Calculated properties

Compound, System, Theory, Remark, Result
N2O* decomposition to N2* and O* on the (111) face of iridium carrying 3.1 acetylacetonate groups per square nanometer, "1.61 nm² cell, acac: acetylacetonate", r2SCAN+rVV10//rev-vdW-DF2, the same calculation in rev-vdW-DF2 missed its lab check on clean surfaces' barriers; the layer has a lower arrangement that the search missed; the search may have missed a lower arrangement of the layer, energy of the activated complex relative to the reactant in the gas phase -1.05 eV
"initially bare Nb(110), after adsorbing 9.8 I per nm²", "removal of one surface atom as NbI3(g), 0.92 nm² cell", rev-vdW-DF2//r2SCAN+rVV10, "not checked against measurements; a rebuilt layer, which a real surface needn't reach; an upper bound", "energy required for removal at the least strongly held site found, any ligands being taken from the surface 3.15 eV"